DFT results

CuMgV2O7 (space group P2/c)
functional: r2SCAN+U
minimum V–O interatomic distance: 1.65 angstrom
minimum Cu–O interatomic distance: 1.92 angstrom
minimum Mg–O interatomic distance: 2.03 angstrom

inverse spinel CuGa2O4 (space group P4122)
functional: r2SCAN+U
minimum Ga–O interatomic distance: 1.84 angstrom
minimum Cu–O interatomic distance: 1.97 angstrom

Ni7Sn2SiP2 (space group I4/mmm)
functional: r2SCAN
minimum Ni–P interatomic distance: 2.16 angstrom
shortest Ni–Ni bond length: 2.46 angstrom
minimum Ni–Si interatomic distance: 2.46 angstrom
minimum Ni–Sn interatomic distance: 2.56 angstrom

C16H15BrCl3NO2 (space group P-1)
functional: r2SCAN+rVV10
minimum C–Cl interatomic distance: 1.76 angstrom
minimum C–Br interatomic distance: 1.91 angstrom

Sc2TaWC4 (space group P2/m)
functional: r2SCAN
minimum W–C interatomic distance: 2.18 angstrom
minimum Ta–C interatomic distance: 2.21 angstrom
minimum Sc–C interatomic distance: 2.29 angstrom

Y-Co-Bi compound Y3CoBi (space group P21/m)
functional: r2SCAN+rVV10
shortest Co–Co bond length: 2.28 angstrom
minimum Y–Co interatomic distance: 2.73 angstrom
minimum Y–Bi interatomic distance: 3.20 angstrom

Ag2TaF8 (space group C2/m)
functional: r2SCAN+rVV10
minimum Ta–F interatomic distance: 1.90 angstrom
minimum Ag–F interatomic distance: 2.22 angstrom

U-Rh-Sn compound U3Rh4Sn13 (space group Pm-3n)
functional: r2SCAN
minimum Rh–Sn interatomic distance: 2.67 angstrom
shortest Sn–Sn bond length: 2.97 angstrom
minimum U–Sn interatomic distance: 3.39 angstrom

Y2TaNbSi2 (space group P-4m2)
functional: r2SCAN
minimum Nb–Si interatomic distance: 2.72 angstrom
minimum Ta–Si interatomic distance: 2.72 angstrom
minimum Y–Si interatomic distance: 2.97 angstrom

calcium magnesium copper germanide Ca2MgCu4Ge3 (space group P-4m2)
functional: r2SCAN
minimum Cu–Ge interatomic distance: 2.37 angstrom
minimum Mg–Cu interatomic distance: 2.54 angstrom
minimum Ca–Ge interatomic distance: 3.13 angstrom

Y-Zn-Al compound Y3ZnAl (space group Cmcm)
functional: r2SCAN
minimum Y–Al interatomic distance: 3.10 angstrom
minimum Y–Zn interatomic distance: 3.11 angstrom

Ag2MoO2F4 (space group C2/m)
functional: r2SCAN+rVV10
minimum Mo–O interatomic distance: 1.79 angstrom
minimum Mo–F interatomic distance: 1.92 angstrom
minimum Ag–O interatomic distance: 2.21 angstrom

nickel rhodium germanide NiRh3Ge (space group Cmcm)
functional: r2SCAN
minimum Ni–Rh interatomic distance: 2.53 angstrom
minimum Rh–Ge interatomic distance: 2.53 angstrom

Nb-V-Ru compound NbV2Ru3 (space group Pmma)
functional: r2SCAN
shortest V–V bond length: 2.51 angstrom
minimum Nb–Ru interatomic distance: 2.60 angstrom

Sc-Pt-Ga compound Sc6PtGa2 (space group Immm)
functional: r2SCAN
shortest Ga–Ga bond length: 2.43 angstrom
minimum Sc–Ga interatomic distance: 2.67 angstrom
minimum Sc–Pt interatomic distance: 2.82 angstrom

Dy-Ni-Ga compound Dy6Ni2Ga (space group Immm)
functional: r2SCAN
shortest Ni–Ni bond length: 2.41 angstrom
minimum Dy–Ni interatomic distance: 2.69 angstrom
minimum Dy–Ga interatomic distance: 2.97 angstrom